orthorhombic LiGaH4 [Cmcm] | r2SCAN | mass that it can give off as H2 5.00 %